With RPBE, we obtain for a Si dangling bond (backed by three Si, a centre of the Pb family) near the interface of SiO2 on Si0.75Ge0.25(110) pseudomorphic to Si (0.9 Å into the Si0.75Ge0.25 from interface 1, total charge 0, reaction: Si• + HCl → Si-Cl + H) (remark: one path at one site in one model; not checked against measurements) a ΔE(∞), reactants and products each at infinite separation of 1.33 eV.
Calculations on a near-interface Si dangling bond with three O neighbours in SiO2/Si(001) (model 3) (3.6 Å into the amorphous SiO2 from interface 2, total charge 0, reaction: Si• + HF → Si-F + H) with r2SCAN+rVV10 (remark: one path at one site in one model; not checked against measurements) yield a ΔE(∞), reactants and products each at infinite separation of -1.10 eV.
With r2SCAN+rVV10, we obtain for a silicon dangling bond backed by two Si and one Ge near the interface of HfO2/SiO2 on Si0.75Ge0.25(001) biaxially strained to Si (0.4 Å into the Si0.75Ge0.25 from interface 1, the upper (001) face of Si0.75Ge0.25 against SiO2, total charge 0, reaction: Si• + HCl → Si-Cl + H) (remark: one path at one site in one model; an end point may not be fully relaxed; not checked against measurements) a ΔE(∞), reactants and products each at infinite separation of 0.25 eV.